Calculated properties

[HSE06 hybrid DFT] KCdCrBr6 (potassium cadmium chromium bromide) (P312, #149), biaxially strained by -1% in the (0001) plane: volume = 33.5 Å^3/atom
[r2SCAN meta-GGA] Fe8Pt intermetallic (I4/mmm, #139), non-spin-polarized: density of states within about 0.2 eV of the Fermi energy = 1.581 states/eV per atom, E − E_FM (reference started ferromagnetic) = 874.6 meV per Fe atom
[r2SCAN meta-GGA] Ba2MnZnO2SeS (P3m1, #156), ferromagnetic (0001) planes stacked antiferromagnetically: net spin moment = 0.00 μB/atom
[HSE06+D3] C2H3P (Cmc21, #36), at p = 3 GPa: volume = 10.9 Å^3/atom